Computed values

Compound, Symmetry, Case, Functional, Ionisation energy [eV]
InAl3As3Sb, P3m1, "(11-20) surface, 10.4 Å film", N12-SX, 5.18